We ran hybrid DFT (HSE06) on SrLaFe₂O₆ [Fm3̄m, No. 225] (remark: doubtful: the cell and its end members may not have kept one structure) and found that its mixing energy relative to SrFeO₃ and LaFeO₃ in the Pm3̄m structure is -34.08 meV/atom.